rhombohedral PtAg₃Sr₁₂ (space group R3̄) by SG4 (remark: doubtful: it includes the strain energy of another functional's geometry) → energy of mixing ΔE_mix (reference states: Sr₃Pt and Sr₃Ag, both in space group R3̄c) -5.256 meV per atom
rhombohedral Pt₃AgSr₁₂ (space group R3̄) by SG4 (remark: doubtful: it includes the strain energy of another functional's geometry) → energy of mixing ΔE_mix (reference states: Sr₃Pt and Sr₃Ag, both in space group R3̄c) -5.019 meV per atom